First-principles data

Task: estimate the PET-OMat-S (machine-learned potential) result for HgCdMg2Se4 [Cm] (remark: without LO-TO splitting).
Answer: ω_max(Γ) 278 cm⁻¹

Task: estimate the PET-MAD-S 1.6 (machine-learned potential) result for AlCa2F8 [C2/m] (remark: without LO-TO splitting).
Answer: ω_max(Γ) 641 cm⁻¹

Q: What does optB88-vdW give for Ca2BiF [P4/nmm] (remark: without LO-TO splitting)?
A: The ω_max(Γ) is 298 cm⁻¹.

Task: estimate the PET-OMAD-S (machine-learned potential) result for Al3InBAs5 [R3m] (remark: without LO-TO splitting).
Answer: ω_max(Γ) 615 cm⁻¹

Task: estimate the SevenNet-l3i5 (machine-learned potential) result for Ag2SrGeS4 [Pmn21] (remark: without LO-TO splitting).
Answer: ω_max(Γ) 374 cm⁻¹

Q: What does PBEsol give for ScRuNiZn [F-43m] (remark: without LO-TO splitting)?
A: The ω_max(Γ) is 239 cm⁻¹.

Q: What does PBEsol give for Zn7Cu2La3 [C2/m] (remark: doubtful: it relaxed to a cell whose proportions differ from the given one's by over 8%; without LO-TO splitting)?
A: The ω_max(Γ) is 222 cm⁻¹.

Q: What does PBEsol give for CdSr2O3 [Immm] (remark: without LO-TO splitting)?
A: The ω_max(Γ) is 397 cm⁻¹.

Q: What does PET-OMat-S+D3(BJ) (machine-learned potential) give for TiGeTe6 [C2/m] (remark: without LO-TO splitting)?
A: The ω_max(Γ) is 294 cm⁻¹.

Q: What does MACE-MPA-0+D3(BJ) (machine-learned potential) give for Sb2OSSe [C2/m] (remark: without LO-TO splitting)?
A: The ω_max(Γ) is 536 cm⁻¹.

Q: What does PBEsol give for MoW3C4 [Imm2] (remark: without LO-TO splitting)?
A: The ω_max(Γ) is 753 cm⁻¹.

Task: estimate the PBEsol result for Co3MnB2 [Fmm2] (remark: without LO-TO splitting).
Answer: ω_max(Γ) 584 cm⁻¹